| Crystal | Symmetry | Case | Functional | Remark | Result |
|---|---|---|---|---|---|
| CrGa12 | Im-3 | - | SevenNet-l3i5 (machine-learned potential) | - | incompressibility 57 GPa |
| TiRhCoGa | F-43m | - | r2SCAN | not the ground state | ΔEf -0.7 eV atom⁻¹ |
| K3CrO8 | I-42m | - | RS-DDH | - | calculated VBM–CBM gap 5.4 eV |
| orthorhombic Ag5 Co6 Ta1 | Cmmm | - | r2SCAN | doubtful | density of states N(E) averaged over approximately EF ± 0.4 eV 0.659 states/eV per atom |
| hexagonal Al1 Fe1 Ga1 Ta6 | P-6 | +1% uniaxial deformation along [0001] | BEEF-vdW | - | density of states N(E) averaged over approximately EF ± 0.2 eV 0.590 states/eV per atom |
| hexagonal Ni5 Ti1 | P63/mmc | - | MEAM (force field) | - | incompressibility 163 GPa |
| orthorhombic C4H11NO2S | Pmn21 | - | evGW0@r2SCAN | - | calculated VBM–CBM gap 9.3 eV |
| orthorhombic In1 O3 Sc1 | Pmn21 | - | MACE-MPA-0+D3(BJ) (machine-learned potential) | - | Hill shear modulus 52.83 GPa; Young's modulus (Voigt–Reuss–Hill average) 142.7 GPa; νH 0.350; polycrystalline longitudinal sound velocity 6.114 km/s; transverse acoustic velocity vT in polycrystalline form 2.937 km/s; elastic Debye temperature θD 438.6 K |
| cubic La3 Te4 | I-43d | +2% uniaxial deformation along [110] | HSE12 | - | calculated VBM–CBM gap 0.0 eV |
| BaZnCd6 | P4/mmm | +2% biaxial strain in the (110) plane, other dimensions held | r2SCAN | - | average nearest-neighbor distance 2.948 Å; shortest bond length from Zn to its first coordination sphere 2.818 Å; largest Zn–ligand distance in the first coordination shell 2.818 Å |
| monoclinic Bi3 Sb1 Se1 Te5 | Pm | ε_biax = +1% in the (001) plane | rVV10 | doubtful: the gap is so narrow that the bands may be crossed or inverted | calculated VBM–CBM gap 0.1 eV |
| rhombohedral Bi1 Cd2 Cl1 | R3m | - | WC | - | ΔEf -0.2 eV atom⁻¹ |
| FeSbTe | P21/c | +0.75% uniaxial strain along [100] | PET-OMAD-S (machine-learned potential) | - | energy difference ΔE with respect to the unstrained lattice 0.589 meV atom⁻¹; uniaxial stress (tension positive) 1.295 GPa |
| In3GaTe2S2 | F222 | - | r2SCAN | - | largest Ga–ligand distance in the first coordination shell 3.533 Å |
| triclinic Hf1 Mo2 O10 Ti1 | P-1 | - | MACE-MPA-0 (machine-learned potential) | without LO-TO splitting | highest-frequency Γ mode without LO–TO splitting 915 cm-1 |
| tetragonal Nb1 Re4 W2 | I4mm | - | PET-OMat-S (machine-learned potential) | - | c44 126.3 GPa; νH 0.328; polycrystalline longitudinal sound velocity 4.926 km/s; transverse acoustic velocity vT in polycrystalline form 2.491 km/s; elastic Debye temperature θD 330.9 K |